1. Ga2 Hf1 Sc1 [#38]: r2SCAN volume-normalized absorption cross section of a small nanosphere in water (400–700 nm) 18 μm²/μm³, volume-normalized absorption cross section of a small nanosphere in water (700–1350 nm) 7.3 μm²/μm³
2. Ag4 Mg1 [#71]: r2SCAN volume-normalized absorption cross section of a small nanosphere in water (400–700 nm) 29 μm²/μm³, volume-normalized absorption cross section of a small nanosphere in water (700–1350 nm) 0.84 μm²/μm³
3. Cu1 Mo1 Ti1 Zr1 [#216]: r2SCAN volume-normalized absorption cross section of a small nanosphere in water (400–700 nm) 12 μm²/μm³, volume-normalized absorption cross section of a small nanosphere in water (700–1350 nm) 3.5 μm²/μm³
4. Ca5 Pd2 Sb1 [#140]: r2SCAN volume-normalized absorption cross section of a small nanosphere in water (400–700 nm) 23 μm²/μm³, volume-normalized absorption cross section of a small nanosphere in water (700–1350 nm) 11 μm²/μm³
5. Au2 Sc1 Sr1 [#123]: r2SCAN volume-normalized absorption cross section of a small nanosphere in water (400–700 nm) 24 μm²/μm³, volume-normalized absorption cross section of a small nanosphere in water (700–1350 nm) 8.6 μm²/μm³
6. Ni3 P1 Zn2 [#166]: r2SCAN volume-normalized absorption cross section of a small nanosphere in water (400–700 nm) 18 μm²/μm³, volume-normalized absorption cross section of a small nanosphere in water (700–1350 nm) 4.3 μm²/μm³
7. Se1 Te3 [#65]: r²SCAN+rVV10 volume-normalized absorption cross section of a small nanosphere in water (400–700 nm) 2.4 μm²/μm³, volume-normalized absorption cross section of a small nanosphere in water (700–1350 nm) 0.35 μm²/μm³
8. Hf3 Ni4 P4 [#71]: r2SCAN volume-normalized absorption cross section of a small nanosphere in water (400–700 nm) 14 μm²/μm³, volume-normalized absorption cross section of a small nanosphere in water (700–1350 nm) 5.3 μm²/μm³
9. Ag4 Ga1 Mg5 [#123]: r2SCAN volume-normalized absorption cross section of a small nanosphere in water (400–700 nm) 11 μm²/μm³, volume-normalized absorption cross section of a small nanosphere in water (700–1350 nm) 2.0 μm²/μm³
10. Al1 Ca2 Cu3 Zn4 [#115]: r2SCAN volume-normalized absorption cross section of a small nanosphere in water (400–700 nm) 27 μm²/μm³, volume-normalized absorption cross section of a small nanosphere in water (700–1350 nm) 2.7 μm²/μm³
11. Cu1 Pd2 Si4 [#166]: r2SCAN volume-normalized absorption cross section of a small nanosphere in water (400–700 nm) 17 μm²/μm³, volume-normalized absorption cross section of a small nanosphere in water (700–1350 nm) 5.0 μm²/μm³
12. Hg2(HF2)F4 [C2/m]: r2SCAN volume-normalized absorption cross section of a small nanosphere in water (400–700 nm) 7.8 μm²/μm³, volume-normalized absorption cross section of a small nanosphere in water (700–1350 nm) 23 μm²/μm³
13. Ca5Ag4Ga [P4/mmm]: r2SCAN volume-normalized absorption cross section of a small nanosphere in water (400–700 nm) 41 μm²/μm³, volume-normalized absorption cross section of a small nanosphere in water (700–1350 nm) 6.0 μm²/μm³
14. Ni1 Se2 Zr6 [#189]: r2SCAN volume-normalized absorption cross section of a small nanosphere in water (400–700 nm) 14 μm²/μm³, volume-normalized absorption cross section of a small nanosphere in water (700–1350 nm) 4.0 μm²/μm³
15. Cu4AlS4 [I-42m]: r2SCAN volume-normalized absorption cross section of a small nanosphere in water (400–700 nm) 2.9 μm²/μm³, volume-normalized absorption cross section of a small nanosphere in water (700–1350 nm) 18 μm²/μm³
16. Ag5 Al2 Y1 [#71]: r2SCAN volume-normalized absorption cross section of a small nanosphere in water (400–700 nm) 27 μm²/μm³, volume-normalized absorption cross section of a small nanosphere in water (700–1350 nm) 3.9 μm²/μm³
17. Ge2 La3 Pd4 [#12]: r2SCAN volume-normalized absorption cross section of a small nanosphere in water (400–700 nm) 21 μm²/μm³, volume-normalized absorption cross section of a small nanosphere in water (700–1350 nm) 5.7 μm²/μm³
18. C1 P3 S4 Sc8 [#166]: r2SCAN volume-normalized absorption cross section of a small nanosphere in water (400–700 nm) 12 μm²/μm³, volume-normalized absorption cross section of a small nanosphere in water (700–1350 nm) 16 μm²/μm³
19. ScS [P63/mmc]: r2SCAN volume-normalized absorption cross section of a small nanosphere in water (400–700 nm) 48 μm²/μm³, volume-normalized absorption cross section of a small nanosphere in water (700–1350 nm) 5.9 μm²/μm³
20. Ca2 Mg1 N1 Sn1 [#123]: r2SCAN volume-normalized absorption cross section of a small nanosphere in water (400–700 nm) 12 μm²/μm³, volume-normalized absorption cross section of a small nanosphere in water (700–1350 nm) 12 μm²/μm³
21. As4 Ca2 Ni3 Sc1 [#115]: r2SCAN volume-normalized absorption cross section of a small nanosphere in water (400–700 nm) 15 μm²/μm³, volume-normalized absorption cross section of a small nanosphere in water (700–1350 nm) 9.4 μm²/μm³
22. Ga1 Ni1 Rh2 [#123]: r2SCAN volume-normalized absorption cross section of a small nanosphere in water (400–700 nm) 13 μm²/μm³, volume-normalized absorption cross section of a small nanosphere in water (700–1350 nm) 4.4 μm²/μm³
23. YTe2 [C2/m]: r²SCAN+rVV10 volume-normalized absorption cross section of a small nanosphere in water (400–700 nm) 7.3 μm²/μm³, volume-normalized absorption cross section of a small nanosphere in water (700–1350 nm) 2.7 μm²/μm³
24. Ti4Ga3 [P63/m]: r2SCAN volume-normalized absorption cross section of a small nanosphere in water (400–700 nm) 12 μm²/μm³, volume-normalized absorption cross section of a small nanosphere in water (700–1350 nm) 4.5 μm²/μm³
25. Mg2Pd4Al3 [C2/m]: r2SCAN volume-normalized absorption cross section of a small nanosphere in water (400–700 nm) 30 μm²/μm³, volume-normalized absorption cross section of a small nanosphere in water (700–1350 nm) 3.5 μm²/μm³
26. Ag1 Al1 Cu2 Y4 [#166]: r2SCAN volume-normalized absorption cross section of a small nanosphere in water (400–700 nm) 21 μm²/μm³, volume-normalized absorption cross section of a small nanosphere in water (700–1350 nm) 8.8 μm²/μm³
27. Ca1 Pd2 Pt3 [#191]: r2SCAN volume-normalized absorption cross section of a small nanosphere in water (400–700 nm) 17 μm²/μm³, volume-normalized absorption cross section of a small nanosphere in water (700–1350 nm) 3.7 μm²/μm³
28. Al3 Mo1 Sc2 [#166]: r2SCAN volume-normalized absorption cross section of a small nanosphere in water (400–700 nm) 16 μm²/μm³, volume-normalized absorption cross section of a small nanosphere in water (700–1350 nm) 6.2 μm²/μm³
29. Mg1 S4 Sc8 [#87]: r2SCAN volume-normalized absorption cross section of a small nanosphere in water (400–700 nm) 24 μm²/μm³, volume-normalized absorption cross section of a small nanosphere in water (700–1350 nm) 8.5 μm²/μm³
30. La4Au2N [I4/mmm]: r2SCAN volume-normalized absorption cross section of a small nanosphere in water (400–700 nm) 27 μm²/μm³, volume-normalized absorption cross section of a small nanosphere in water (700–1350 nm) 7.8 μm²/μm³
31. Ir1 Mg3 Pd2 Y3 [#189]: r2SCAN volume-normalized absorption cross section of a small nanosphere in water (400–700 nm) 22 μm²/μm³, volume-normalized absorption cross section of a small nanosphere in water (700–1350 nm) 5.4 μm²/μm³
32. CoNi2AgN [P4/mmm]: r2SCAN volume-normalized absorption cross section of a small nanosphere in water (400–700 nm) 17 μm²/μm³, volume-normalized absorption cross section of a small nanosphere in water (700–1350 nm) 6.9 μm²/μm³